Within r2SCAN, ordered PbS₀.₆Te₀.₄ [C2/m] is found to have a lattice constant a of 14.45 Å, a unit cell dimension b of 4.374 Å, a c lattice constant of 10.82 Å, a calculated density of 7.739 g/cm³, a ⟨dNN⟩ of 2.997 Å and an interaxial angle β in the conventional cell of 119.4 degrees. Within PBEsol, RbPCl₆ [C2/m] is found to have a lattice constant a of 10.46 Å, a c lattice constant of 7.644 Å, a calculated density of 2.413 g/cm³, a ⟨dNN⟩ of 2.316 Å and an interaxial angle β in the conventional cell of 126.1 degrees. Within r2SCAN, InGa₂P₃ [I4̄m2] (ε_biax = -3% in the (001) plane) is found to have a lattice constant a of 3.833 Å, a c lattice constant of 17.34 Å, a calculated density of 4.527 g/cm³, a ⟨dNN⟩ of 2.374 Å, a smallest first-neighbour distance of gallium of 2.346 Å and a distance from gallium to the furthest atom in its first coordination sphere of 2.355 Å. HfMoGe₂ [Imm2] was studied in r2SCAN, where its lattice constant a equals 3.392 Å, its unit cell dimension b equals 3.439 Å, its c lattice constant equals 12.45 Å, its calculated density equals 9.597 g/cm³ and its ⟨dNN⟩ equals 2.578 Å. Mn₂B [I4/mcm] was studied in r2SCAN, where its lattice constant a equals 5.021 Å, its c lattice constant equals 4.070 Å, its calculated density equals 7.811 g/cm³, its ⟨dNN⟩ equals 2.110 Å and its average bond length from Mn to its 15 closest atoms equals 2.446 Å. Measurements on Mn2B (I4/mcm) find a = 5.148, c = 4.208 Å (CuAl2 type, X-ray diffraction) and a density of 7.19 g/cm³ (CuAl2 type, X-ray density, X-ray diffraction). Within PBEsol, AlB2-type ScB₂ is found to have a lattice constant a of 3.128 Å, a c lattice constant of 3.489 Å, a calculated density of 3.739 g/cm³, a ⟨dNN⟩ of 2.041 Å, a smallest first-neighbour distance of scandium of 2.511 Å and a distance from scandium to the furthest atom in its first coordination sphere of 2.511 Å. When ScB2 (P6/mmm) is measured, a = 3.148 Å (AlB2 type, X-ray powder diffraction) and the density is 3.67 g/cm³ (hexagonal). Within HSE06, InGa3P4 [Pm] (at 3 GPa) is found to have a lattice constant a of 6.403 Å, a unit cell dimension b of 3.878 Å, a c lattice constant of 6.744 Å, a calculated density of 4.441 g/cm³, a ⟨dNN⟩ of 2.358 Å and a smallest first-neighbour distance of indium of 2.470 Å. ordered In₀.₅Ga₀.₅BN₂ [I4̄2m] (ε_biax = +0.8% in the (110) plane) was studied in r2SCAN, where its lattice constant a equals 4.096 Å, its c lattice constant equals 8.905 Å, its calculated density equals 5.830 g/cm³, its ⟨dNN⟩ equals 1.754 Å, its smallest first-neighbour distance of gallium equals 1.946 Å and its distance from gallium to the furthest atom in its first coordination sphere equals 1.953 Å.